Simulation summary

reaction HCOOH* → HCO* + OH* on Ir(211) precovered with 1.6 (EtCp) per nm², periodic surface cell of 1.82 square nanometres by RPBE//rev-vdW-DF2 (remark: any barrier to entering the layer is left out) -> TS energy vs. gas-phase reactant 0.56 eV
polar o-Hf0.5Zr0.5O2 co-doped on the cation sublattice with Y (12.5%) and Mo (6.25%), stress-free, single Hf13Zr13Y4Mo2O64 special quasirandom structure, lowest-barrier path found without constraints for polarization reversal in 32 formula units by r²SCAN+rVV10 (remark: not checked against measurements; the saddle is unconfirmed) -> ΔEsw (switching barrier) 18.8 meV per formula unit
zinc-blende ZnSe [F-43m], interstitial H, charge -1, C2v symmetry by HSE06 at r²SCAN's lattice (remark: the structure may be metastable in r2SCAN) -> average H–Zn bond length (2 bonds of the defect H, 64-site supercell, single k-point) 1.764 Å
amorphous SiO2 surface at a coverage of 4.1 F atoms per nm², surface Si atom (bonded to 4 O, and to N of the adsorbate; 1.4 Å below the adsorbate-free surface's top heavy atom) beside intact adsorbed HNMe2, θ = 0.69 nm⁻² by PBEsol ΔSCF on r²SCAN+rVV10 geometries (remark: its lab check passed, but had no case like this; one small patch, and a learned potential made the glass; the surface is metastable, as it has a lower form) -> EB(Si 2p3/2) (adsorbate-free surface E_vac = 0, calibrated to one experimental line) 109.21 eV, ΔEB(Si 2p3/2) relative to the substrate line -0.04 eV
reaction SiBr3N(CH3)2* → SiBr2N(CH3)2* + Br* on Si-terminated ZrSi2(021) (axes c < a < b) by r²SCAN+rVV10//rev-vdW-DF2 (remark: the same calculation in rev-vdW-DF2 missed its lab check) -> activation barrier relative to the adsorbed reactant 0.40 eV, TS energy vs. gas-phase reactant -0.39 eV
amorphous InGaZnO4, H atom (neighbours Ga at 1.68 Å (which has 4 O), Zn at 1.75 Å (3 O); nearest O at 2.52 and 2.63 Å) at an O vacancy holding one H (charge -1; as H on metal; the missing O was bonded to 1 In, 2 Ga and 1 Zn; nearest metals Zn at 1.9 Å, Ga at 1.9 Å, In at 2.5 Å, Ga at 2.9 Å and Ga at 3.1 Å) by LAK on r²SCAN geometries (remark: such values missed their lab check, which had only other elements; a learned potential made the glass; it may ionize in a larger cell; metals trap two of the electrons, and in HSE06 such forms are almost never as stable as charge +1; includes a lasting rearrangement of the glass) -> ²H quadrupole coupling constant C_Q 0.079 MHz, electric field gradient asymmetry parameter 0.24
bare, unpassivated (-111) surface of the monoclinic polymorph of ZrO2, N atom (bonded to N and C, and to Zr of the surface) of intact adsorbed benzotriazole, θ = 0.75 nm⁻² by r²SCAN+rVV10 -> d_N-N 1.31 Å, bonded N–C distance 1.37 Å, bond length between adsorbate N and surface Zr 2.48 Å, vertical offset Δz from the highest non-H atom of the pre-adsorption surface 0.9 Å
BaF2(111), reaction Ba* + 2 F* + 2 H2(g) → Ba vacancy + BaH2(g) + 2 HF(g) at a top Ba atom (originally bonded to 7 F), 1.48 nm² cell by RPBE//r²SCAN+rVV10 (remark: r2SCAN+rVV10 missed its lab check on which materials etch) -> overall reaction energy, normalized per atom removed 8.95 eV
Al3Ni2 [P-3m1], unsupported 2.84-nm-thick nanosheet with (10-10) faces, made, 25 atomic planes, top and bottom surfaces terminated by aluminum by RPBE on rescaled r²SCAN geometries (remark: this method missed its lab check on elements' work functions) -> Φ 3.91 eV
aqueous conversion of [Sc(SO4)(OH)(H2O)5] (pentagonal bipyramidal, singlet, ligand bound by 1 sulfuryl O) to [Sc(SO4)(OH)(H2O)4] (octahedral, singlet, ligand bound by 1 sulfuryl O), balanced by liquid water; ligand, in any protonation state: sulfate by ωB97M-V/SMD//B3LYP-D4 with 12 explicit outer waters and a learned potential's vibrations (remark: not checked against measurements; unsure by about 10 kJ/mol) -> standard Gibbs free energy change at 25 °C 11.0 kJ mol⁻¹
MgO [Fm-3m], v_{Mg}, total magnetic moment 2 μB for q = 0 and 1 μB for q = -1 by HSE06 hybrid DFT (remark: from an extrapolated curve; such values missed their lab check) -> reorganisation energy λ for q = 0, starting at the q = -1 equilibrium geometry 1.10 eV, SHR in charge state 0, from the geometry of charge state -1 18
bare Si(100), with buckled dimers (p(2×2)), C atom (bonded to 3 H and C; one of 4 alike) of intact adsorbed Hf(NEtMe)4, coverage 0.42 per nm² by PBEsol ΔSCF on r²SCAN+rVV10 geometries (remark: not checked against measurements) -> ΔBE(C 1s) vs. C bonded to 3 H and 1 C in Hf(NEtMe)4(g) 0.18 eV